[r²SCAN] Bi8Ba21Br18 in Fm-3m, No. 225: volume = 48.5 A^3/atom
[r²SCAN+rVV10] In2RuMoSe6 in P1, no spin: volume = 24.4 A^3/atom
[PBEsol] YCoC in P42/mmc, (103) surface: surface energy = 1.89 J m⁻²
[HSE06] KBaTaReO6 in F-43m: Young's modulus E from the HSE06 hybrid functional = 301 GPa, elastic shear modulus μ at the HSE06 level = 120 GPa, K = 201 GPa
[HSE06] Fe2Zn3Ba4Si3O16 in P2_1, No. 4: calculated band gap Eg = 4.47 eV
[r²SCAN+rVV10] Zr2PON in P6_3mc, No. 186: calculated band gap Eg = 0.25 eV
[r²SCAN+rVV10] Mn3RuGaSb5 in P3m1 (remark: the magnetic order is undecided): maximum on-site magnetic moment = 3.93 Bohr magnetons, saturation magnetization = 0.59 T, abs(P(EF)) = 13 %, energy of the lowest non-ferromagnetic order relative to the ferromagnetic state = 1 meV per magnetic atom
[r²SCAN] NbSrSe3 in Pnma, No. 62: magnitude of the largest tight-binding hopping matrix element of the frontier d bands = 0.250 eV, spread of the on-site energies of the frontier d orbitals = 0.19 eV, frontier d-electron bandwidth W = 2.06 eV, dimensionality of the network of ions linked by large transfer integrals = 3
[r²SCAN] ZrAlLaO5 in P-1, No. 2: formation energy from the elements = -3.60 eV per atom
[r²SCAN] Zn2Ge5N4H8S10 in I-4, No. 82, (001) facet: surface energy = 0.09 J m⁻²
[r²SCAN+U] LaNiO2 in C2/m: shear modulus G = 22 GPa, tensile modulus = 62 GPa
[r²SCAN+rVV10] Li2InBi in Fm-3m: volume = 21.7 A^3/atom
[r²SCAN] W28Ti21C34 in R3, No. 146: bulk modulus B = 302 GPa
[r²SCAN+rVV10] ZnBa2Sb2 in Ibam, No. 72: crystallographic density Dx = 5.45 g/cm³, formation energy with respect to competing phases = -58 meV per atom, energy of cohesion = 3.41 eV per atom
[r²SCAN] Ti2CrTe2 in I4/mmm, No. 139: bulk modulus B = 30 GPa
[r²SCAN+U] monoclinic MoMnSr2O6: bulk modulus B = 136 GPa